Calculated properties

r2SCAN+rVV10 run on bare Mo(110), reaction Ru(tmm)(CO)3 → Ru(tmm)(CO)2* + CO* (Ru(tmm)(CO)3 = tricarbonyl(trimethylenemethane)ruthenium) at a full inhibitor layer of acetic acid (bound by AcOH → C2H3O* + O* + ½ H2; 3.9 per nm²), less one molecule per cell,, 1.54 nm² cell (remark: not checked against measurements; the inhibitors move aside, over an unknown barrier) finished: reaction energy from the separated reactants to the adsorbed products = -1.22 eV